First-principles data

We ran r²SCAN with half a core hole on an O atom (of a hydroxyl; neighbours Zn at 1.94 Å (which has 4 O), In at 2.13 Å (6 O), In at 2.31 Å (5 O); H at 1.046 Å; 1.05 Å from the defect) at interstitial H (charge +1; as a hydroxyl; nearest metals Zn at 2.3 Å, Zn at 2.4 Å, In at 2.6 Å, In at 2.6 Å and In at 2.8 Å) in amorphous phase of In-Ga-Zn-O with 3:1:2 cation stoichiometry (1 eV broadening, energy scale calibrated to ZnO's measured peak) (remark: such values missed their lab check; a learned potential made the glass) and found that its onset of the O K-edge absorption (where the cross-section reaches 0.25 Mb) is 533.28 eV, its centroid of the O K-edge absorption (over 528 to 548 eV) is 540.31 eV, its peak energy of the O K-edge absorption (1st of 2 peaks) is 536.3 eV and its peak energy of the O K-edge absorption (2nd of 2 peaks) is 540.6 eV.
When an O atom (bonded to 3 In; 3.23 Å from the defect) at an O vacancy holding one H (charge +1; as H on metal; the missing O was bonded to 2 In and 1 Ga; nearest metals Ga at 2.0 Å, In at 2.1 Å, In at 2.7 Å, Ga at 3.0 Å and Zn at 3.3 Å) in a-InGaZnO4 at a low density of 5.53 g/cm³ is calculated with LAK on r²SCAN geometries (remark: such values missed their lab check; a learned potential made the glass), the quadrupole coupling C_Q of ¹⁷O is 2.75 MHz.
We ran r²SCAN+rVV10 on an MFM capacitor at V = 0 (film: Pca21 ZrO2 (001), both electrodes: VN (111) with N termination) (8 cation planes thick, rock-salt VN strained to fit the film, abrupt single-domain model, polarization counted from cubic fluorite) (remark: not checked against measurements; the electrode is strained by up to 5.0%; an electrode reconstructed) and found that its out-of-plane polarization in the film's middle as a share of the bulk's is 116 %.
When the ligand transfer O* + CCl4 → O-CCl3* + Cl*, which hands Cl to a top In atom (originally bonded to 5 O) on bare bixbyite In2O3(111) (1.78 nm² cell) is calculated with r²SCAN+rVV10, the Bader charge of the reacting In atom at the transition state is 1.90 e, the Bader charge of the reacting O atom at the transition state is -1.26 e, the Bader charge of the reacting C atom at the transition state is 0.49 e and the Bader charge of the reacting Cl atom at the transition state is -0.58 e.
When an O atom (bonded to 2 In and 2 Ga; 3.09 Å from the defect) at interstitial H (charge -1; as H on metal; nearest metals In at 1.9 Å, In at 2.0 Å, Ga at 2.6 Å, In at 2.9 Å and Ga at 3.4 Å) in amorphous indium gallium oxide with an atomic In:Ga ratio of 1:1 is calculated with LAK on r²SCAN geometries (remark: such values missed their lab check; a learned potential made the glass; usually not the lowest form at this charge; includes a lasting rearrangement of the glass), the quadrupole coupling C_Q of ¹⁷O is 2.25 MHz.
When the reaction In(NMe2)* + 2 F* → In vacancy + InF2(NMe2)(g) at a top In atom (originally bonded to 6 F) on InF3(01-12) (1.17 nm² cell) is calculated with HSE06-D3(BJ)//r²SCAN+rVV10 (remark: not checked against measurements), the desorption energy of the etch product is 4.97 eV.
We ran optB88-vdW//rev-vdW-DF2 on the reaction Al(N(CH3)2)3(g) + Rh(CH2CHCH2)(CO)2(g) → RhAl(s) + CH3CHCH2(g) + HN(CH3)2(g) + 2 CH3NCH2(g) + 2 CO(g) (remark: this method missed its lab check, putting depositions too far uphill) and found that its electronic reaction energy is 1.82 eV, its reaction free energy with each gas at 1 bar (200 °C) is -1.37 eV, its reaction free energy with each gas at 1 bar (300 °C) is -1.97 eV and its reaction free energy with each gas at 1 bar (400 °C) is -2.57 eV.
We ran ωB97M-V//ωB97X-D3(BJ) on the gas-phase dissociation Si(CH2SiMe3)F3⁻ → SiF3 + CH2SiMe3⁻ (remark: not checked against measurements; the ion is at best metastable; a dipole-bound anion wouldn't show in this basis) and found that its dissociation energy at 0 K is 2.77 eV.
We ran HSE06 ΔSCF on r²SCAN geometries on an O atom (neighbours Zn at 2.00 Å (which has 4 O), In at 2.08 Å (5 O), Zn at 2.10 Å (4 O), In at 2.13 Å (6 O); 3.52 Å from the defect) at interstitial H (charge -1; as H on metal; nearest metals Zn at 1.7 Å, In at 2.0 Å, In at 2.6 Å, Zn at 3.0 Å and Ga at 3.1 Å) in amorphous phase of In-Ga-Zn-O with 5:1:6 cation stoichiometry (remark: not checked against measurements; a learned potential made the glass; usually not the lowest form at this charge; without the cell's charged background, about 0.2 eV higher per unit of positive charge) and found that its core-level O 1s binding-energy shift (relative to its element's mean in the defect-free film) is 0.30 eV.
We ran binary-encounter-Bethe (BEB) theory on Hartree-Fock orbitals with an ωB97M-V threshold on gaseous ZrFCl3 (name: trichlorofluorozirconium) (remark: not checked against measurements; Hartree-Fock's electronic state may differ from DFT's) and found that its electron-impact ionization rate coefficient (Maxwellian electrons, kT = 2 eV) is 1.2e-16 m³/s, its electron-impact ionization rate coefficient (Maxwellian electrons, kT = 3 eV) is 1.5e-15 m³/s, its electron-impact ionization rate coefficient (Maxwellian electrons, kT = 5 eV) is 1.3e-14 m³/s and its electron-impact ionization rate coefficient (Maxwellian electrons, kT = 10 eV) is 7.9e-14 m³/s.
When a Si atom (bonded to 1 H at 1.49 Å, 2 O at 1.62 to 1.63 Å and 1 Si at 2.37 Å; bonded to the added H; 0.1 Å into the Si from the Si/SiO2 interface at the channel's upper face) at interstitial H (charge 0; spin moment 1 μB; 0.2 Å into the Si from the Si/SiO2 interface at the channel's upper face) in a stack of HfO2/SiO2 on Si(001) is calculated with r²SCAN ΔSCF on HSE06 geometries (remark: atoms' shifts narrowly missed their lab check; one small model of the interface; the mean of any spin-split line; the frozen core made Si's shifts 12% too large in test molecules), the core-level Si 2p binding-energy shift (relative to the mean line inside the Si without the defect) is 2.07 eV.
We ran LC-ωPBE-D3(BJ)/SMD//B3LYP-D4 with no outer waters on the aqueous conversion of [Cu(C3H4N2)(OH)(H2O)3]⁺ (square pyramidal, doublet, ligand bound by 1 ring N, protonated at ring N) to [Cu(C3H4N2)(OH)(H2O)2]⁺ (square planar, doublet, ligand bound by 1 ring N, protonated at ring N) (balanced by liquid water; ligand, in any protonation state: pyrazole) (remark: not checked against measurements) and found that its standard Gibbs energy change at 25 °C is 0.6 kJ/mol.
When the reaction AsCl3(g) → AsCl2* + Cl* (dissociative adsorption; the two halves go to opposite ends of two neighbouring dimers) at whichever two nearby dimer atoms give the lowest path (bare Si and bare Si) on clean Si(001)-2×1 (2.36 nm² cell) is calculated with HSE06-D3(BJ)//r²SCAN+rVV10 (remark: not checked against measurements), the reaction energy (from the separated reactants to the product, at the best site found) is -3.49 eV.
We ran rev-vdW-DF2 on the reaction 3 Ir(EtCp)(cod)(g) + 5 SiH2Cl2(g) → Ir3Si5(s) + 3 cyclo[C(CHCH3)CHCHCHCH](g) + 3 CHCCCH(g) + 6 C2H2(g) + 21/2 H2(g) + 10 HCl(g) (cod: 1,5-cyclooctadiene) (remark: this method missed its lab check, putting depositions too far uphill) and found that its electronic reaction energy is 34.38 eV, its reaction free energy with each gas at 1 bar (200 °C) is 13.30 eV, its reaction free energy with each gas at 1 bar (300 °C) is 9.61 eV and its reaction free energy with each gas at 1 bar (400 °C) is 5.88 eV.
When MoO2Cl2 adsorbed on a full inhibitor layer of bis(dimethylamino)dimethylsilane (bound by SiMe2(NMe2)2 + H* → SiC4H12N* + C2H7N; 2.0 per nm²), less one molecule per cell, on β-Si3N4(0001) surface with OH and NH densities of 6.0 and 6.0 nm⁻², respectively (1.50 nm² cell) is calculated with r²SCAN+rVV10 (remark: the slab has a lower form), the shortest distance from the molecule's O to the surface's H is 1.81 Å, the shortest distance from the molecule's Mo to the surface's O is 2.22 Å, the height of the precursor's Mo above the undisturbed layer's top heavy atom is -0.7 Å and the net Bader charge of the adsorbed molecule is -0.11 e.
When the transition state of the gas-phase reaction Hf(CH3O)(MeCp)2(CH3) + cyclo[NHSiH2NHSiH2] → Hf(cyclo[NSiH2NHSiH2])(CH3O)(MeCp)(CH3) + MeCpH (singlet path; second reactant: a molecular model of a silazane ring of two Si; surface modeled: silicon nitride; MeCpH: 1-methylcyclopentadiene) is calculated with ωB97X-D3(BJ), the Hf-C distance (breaking bond) is 2.78 Å, the Hf-C Mayer bond order (breaking bond) is 0.49, the H-N distance (breaking bond) is 1.39 Å, the H-N Mayer bond order (breaking bond) is 0.29, the Hf-N distance (forming bond) is 2.18 Å and the Hf-N Mayer bond order (forming bond) is 0.62.
We ran r²SCAN+rVV10 on the reaction O-H* + AlEt3 → O-AlEt2* + C2H6 (first ligand exchange) on amorphous HfO2 with 6.7×10¹⁴ OH/cm² (1.19 nm² cell) (remark: one patch of a glass that a learned potential made) and found that its Bader charge of the reacting H atom at the transition state is 0.47 e, its Bader charge of the reacting Al atom at the transition state is 2.42 e and its Bader charge of the reacting C atom at the transition state is -0.59 e.
We ran PBEsol on r²SCAN geometries on iron on the molybdenum sublattice at the γus configuration for (110) slip by 1/2[1-11] in cubic Mo (molybdenum) (space group Im-3m) (remark: not checked against measurements) and found that its segregation energy (on the site nearest the fault plane, negative if bound) is -0.394 eV.
When the band of the rock of CH3 bonded to Si (the highest in wavenumber of 3 such; 3 modes per cell) at the reacting site after the step N-H* + SiMe3(NMe2) → N-SiMe3* + HNMe2 on AlN(10-10), with one NH2 on each top Al and one H on each top N (0.9 nm² cell) is calculated with r²SCAN+rVV10 (remark: the product may have lower forms), the harmonic wavenumber of the band's lowest mode is 831 cm-1, the harmonic wavenumber of the band's highest mode is 846 cm-1, the harmonic wavenumber (as seen by a field normal to the surface) is 843 cm-1 and the harmonic wavenumber (as seen by a field parallel to the surface) is 838 cm-1.
When the reaction [C2H3O2]* + RuCp2 → C5H5* + [C2H3O2]Ru(C5H5) (RuCp2 = bis(cyclopentadienyl)ruthenium) at a full inhibitor layer of acetic acid (bound by AcOH + OH* → C2H3O2* + H2O; 3.4 per nm²), less one molecule per cell, on amorphous SiO2 with 4.1 OH per 100 Å² of surface (1.45 nm² cell, gas at 10 Pa) is calculated with transition-state theory on ωB97M-V//r²SCAN+rVV10 (remark: not checked against measurements; from a constrained structure, not a true saddle; one patch of a glass that a learned potential made; the slab has a lower form; with estimated vibrations), the log10 of the net rate per site in s⁻¹, ignoring competing reactions (150 °C) is -31.9, the log10 of the net rate per site in s⁻¹, ignoring competing reactions (250 °C) is -25.9 and the log10 of the net rate per site in s⁻¹, ignoring competing reactions (350 °C) is -21.9.
When the gas-phase ion-pair formation e⁻ + GaMeI → GaMe⁺ + I⁻ + e⁻ is calculated with r²SCAN-D4//ωB97X-D3(BJ) (remark: not checked against measurements), the thermochemical threshold energy at 0 K is 6.69 eV.
We ran r²SCAN+rVV10 on a single Au atom on free-standing 1L 1H-MoS2 with one S vacancy in the upper face at ε = +2% (biaxial tension) (remark: this method missed its lab check) and found that its binding energy (at its deepest site, against the free atom, positive if bound) is 3.55 eV, its energy relative to the free atom (at the transition state for passing through) is 1.74 eV, its energy relative to bulk Au (at its deepest site) is 0.27 eV, its energy relative to bulk Au (at the transition state for passing through) is 5.55 eV, its energy relative to an adatom on the pristine sheet (at its deepest site) is -2.49 eV and its energy relative to an adatom on the pristine sheet (at the transition state for passing through) is 2.79 eV.
We ran HSE06 ΔSCF on a Si atom (bonded to 1 O at 1.60 Å and 3 N at 1.69 to 1.89 Å; 0.0 Å from the defect's centre; 1.4 Å into the amorphous Si4O5N2 from the interface) at a Si dangling bond (backed by two N and one O) (charge +1; 1.4 Å into the amorphous Si4O5N2 from the interface) in a stack of Si4O5N2 on Si(001) (remark: atoms' shifts narrowly missed their lab check; one small model of the interface; the frozen core made Si's shifts 12% too large in test molecules) and found that its core-level Si 2p binding-energy shift (relative to the same atom without the defect) is 1.47 eV.
When the elementary step CHCHCHC* + * → CCHCHC* + H* on W(110) is calculated with RPBE//rev-vdW-DF2, the activation barrier from the adsorbed reactant is 0.67 eV.
When the gas-phase reaction NbF5(NCMe) → NbF5 + MeCN (NCMe: acetonitrile) is calculated with ωB97M-V//PBE0-D3(BJ) (remark: not checked against measurements), the bond dissociation enthalpy at 298 K is 80.6 kJ/mol, the Gibbs energy of reaction at 298 K and 1 bar is 38 kJ/mol, the Gibbs energy of reaction at 500 K and 1 bar is 6 kJ/mol and the Gibbs energy of reaction at 700 K and 1 bar is -24 kJ/mol.
We ran PBE0-D3(BJ) on gaseous TaBr2 (remark: a ground state's spin is unsure) and found that its dipole moment is 0.00 D, its HOMO energy is -6.04 eV, its calculated HOMO-LUMO gap is 3.37 eV, its zero-point energy is 3.3 kJ/mol, its standard entropy at 298 K is 324 J/(mol K) and its harmonic wavenumber of the strongest infrared band is 282 cm-1.
When an O vacancy next to 2 substitutional N on 2 neighboring O sites, near the interface of amorphous SiO2 on amorphous InGaZnO4 (0.8 Å into the amorphous InGaZnO4 from interface 1) is calculated with r2SCAN (remark: one site in one model; a metastable level in HSE06; includes a wider rearrangement of the stack; an unsure charge correction; the same calculation in HSE06 missed its lab check), the transition level above valence band of amorphous InGaZnO4 (+3/+2) is 1.19 eV and the transition level above valence band of amorphous InGaZnO4 (+2/+1) is 0.00 eV.
We ran CCSD(T)//PBE0-D3(BJ) on the gas-phase reaction Pd(CO)2 → Pd(CO) + CO (remark: not checked against measurements) and found that its bond dissociation enthalpy at 298 K is 136.3 kJ/mol.
When gaseous SnFCl3⁻ (doublet, anion of: trichlorofluorotin) is calculated with ωB97X-D3(BJ), the Sn-F distance is 1.944 Å, the Sn-Cl distance (center to ligand) is 2.469 Å, the smallest Cl-Sn-Cl angle is 118 degrees, the largest Cl-Sn-Cl angle is 120 degrees and the Cl-Sn-F angle is 94 degrees.
We ran ωB97X-D3(BJ) on gaseous Co(NH2) (name: amidocobalt) and found that its Hirshfeld charge on the Co atom is 0.22 e, its Hirshfeld charge on the amido ligand is -0.22 e, its Hirshfeld spin population on the Co atom is 1.91 and its Hirshfeld spin population on the amido ligand is 0.09.
When Mg/La co-doped SrHfO3 perovskite (1 Mg replacing Hf and 2 La replacing Sr per 8 f.u.) (lowest arrangement found, stress-free, space group P1, pseudocubic axes a ≤ b ≤ c) is calculated with PBEsol on r²SCAN+rVV10 geometries (remark: this method missed its lab check), the optical permittivity along a is 4.45, the optical permittivity along b is 4.50 and the optical permittivity along c is 4.51.
When the reaction Ru(tmm)(CO)3 → RuC7H6O3* (in which its C bonds to the surface's O; Ru(tmm)(CO)3 = tricarbonyl(trimethylenemethane)ruthenium) on hydroxylated monoclinic ZrO2(-111), with 4.5 bridging OH per nm² (1.33 nm² cell, gas at 10 Pa) is calculated with transition-state theory on rev-vdW-DF2//r²SCAN+rVV10 (remark: this method missed its lab check on sticking probabilities; with estimated vibrations), the log10 of the rate constant of the reaction from the adsorbed state in s⁻¹ (250 °C) is 5.5.